- ferroelectric LN in R3c, point defect Mg_Nb: DD-RSH-CAM (remark: a further charge may be stable) highest stable charge 2 e, lowest stable charge -3 e
- 2H-tungsten(IV) selenide in P6₃/mmc, point defect P_Se: HSE (remark: not checked against measurements) highest stable charge 0.00 e, lowest stable charge -1 e
- rutile magnesium difluoride in P4₂/mnm, point defect Clᵢ: HSE (remark: a lower state may be missing; the guest may have taken a host atom's site; a further charge may be stable; the carriers may be the host's own; a charge may not be stable; this method missed its lab check) highest stable charge 3 e
- monoclinic HfO2 in P21/c, Ru on Hf's site: HSE highest stable charge 2 e, lowest stable charge -4 e
- h-boron nitride in P6₃/mmc, point defect Au_B: r²SCAN+rVV10 with HSE06 band edges highest stable charge 1 e, lowest stable charge -2 e
- 4H-carborundum, point defect Mo_Si, 2a site, CN = 4 (C), d_avg = 1.88 Å: DD-RSH-CAM highest stable charge 2 e, lowest stable charge -1 e
- HfZrO4 in P-1, As on Hf's site, an ordered alloy: DD-RSH-CAM (remark: this method missed its lab check) highest stable charge 1 e, lowest stable charge -1 e
- sapphire (aluminium oxide), point defect Fe_Al: r²SCAN with HSE06 band edges (remark: this method missed its lab check) highest stable charge 2 e, lowest stable charge -2 e
- α-trisilicon tetranitride, point defect Asᵢ: DD-RSH-CAM (remark: a lower state may be missing; a further charge may be stable; this method missed its lab check) highest stable charge 3 e
- rhombohedral germanium monotelluride, point defect Ta_Ge: DD-RSH-CAM (remark: a charge may not be stable; a further charge may be stable; this method missed its lab check) highest stable charge 3 e
- monoclinic InAl₇N₈ in Cm, point defect Ag_In, ordered phase of the alloy: HSE highest stable charge 1 e, lowest stable charge -2 e
- α-gallia, point defect Mg_Ga: HSE (remark: not checked against measurements) highest stable charge 1 e, lowest stable charge -1 e
- anatase titania in I4₁/amd, point defect N_O: DD-RSH-CAM (remark: a further charge may be stable; this method missed its lab check) highest stable charge 5 e, lowest stable charge -1 e
- cubic Y2O3 in Ia-3, interstitial Cl: DD-RSH-CAM (remark: a lower state may be missing; the guest may have taken a host atom's site; a further charge may be stable; this method missed its lab check) highest stable charge 1 e, lowest stable charge -1 e
- aluminium arsenide (AlAs), point defect Nᵢ: r²SCAN with HSE06 band edges (remark: a lower state may be missing) highest stable charge 1 e, lowest stable charge -3 e
- monoclinic arsenic(III) selenide (As₂Se₃) in C2/m, point defect N_Se, at the 4i position with 3 As nearest neighbours at 2.59 Å on average: r²SCAN+rVV10 with HSE06 band edges (remark: this method missed its lab check) highest stable charge 0.00 e, lowest stable charge -1 e
- trigonal tellurium, point defect H_Te: r²SCAN+rVV10 with HSE06 band edges (remark: this method missed its lab check) highest stable charge 1 e, lowest stable charge -1 e
- rhombohedral aluminum trifluoride, point defect Zn_Al: HSE (remark: a lower state may be missing; a further charge may be stable; not checked against measurements) highest stable charge 1 e, lowest stable charge -1 e
- ferroelectric LiTaO3 in R3c, Al on Li's site: r²SCAN with HSE06 band edges (remark: a further charge may be stable) highest stable charge 2 e, lowest stable charge 1 e
- tetragonal barium titanium oxide in P4mm, point defect Mo_Ba: r²SCAN with HSE06 band edges (remark: the perfect host is probably unstable at 0 K; a further charge may be stable) highest stable charge 4 e, lowest stable charge 1 e
- rhombohedral LaAlO3 in R-3c, Sn on La's site: HSE (remark: this method missed its lab check) highest stable charge 1 e, lowest stable charge -1 e
- gallium(III) antimonide (GaSb), point defect Cu_Ga: r²SCAN+rVV10 with HSE06 band edges (remark: a further charge may be stable; this method missed its lab check) highest stable charge 0.00 e, lowest stable charge -2 e
- wurtzite ZnO in P63mc, Ta on Zn's site: r²SCAN with HSE06 band edges (remark: a further charge may be stable) highest stable charge 3 e, lowest stable charge 2 e
- tetragonal zirconium oxide, point defect Alᵢ: DD-RSH-CAM (remark: a lower state may be missing; a further charge may be stable; this method missed its lab check) highest stable charge 3 e, lowest stable charge 0.00 e